{"compound": "MnFe4Al3", "space_group": "P4/mmm", "method": "r²SCAN + SOC", "net spin magnetization [T]": 0.44}
{"compound": "CsLiTiF6", "space_group": "Pbcn", "method": "r2SCAN", "energy above hull (E_hull) [meV/atom]": 0.0, "atomisation energy per atom [eV atom⁻¹]": 4.89, "volumetric mass density [g/cm³]": 3.57}
{"compound": "La5YMg2", "space_group": "I4/mmm", "method": "r2SCAN", "remark": "elastically unstable", "elastic tensor component C11 [GPa]": 32.2, "elastic tensor component C12 [GPa]": 36.5, "elastic tensor component C13 [GPa]": 24.5, "elastic tensor component C33 [GPa]": 41.4, "elastic tensor component C44 [GPa]": 23.8, "elastic tensor component C66 [GPa]": 32.7}
{"compound": "Ba2Mg4SnGe3", "space_group": "P-4m2", "method": "r2SCAN", "theoretical E_g^SOC [eV]": 0.00}